Calculations on Ge₂SnSiO₈ [P1̄, no. 2] with WC (remark: doubtful: it includes the strain energy of another functional's geometry) yield a mixing enthalpy with respect to P21/c GeSiO₄ and P21/c GeSnO₄ of 36.09 meV/atom.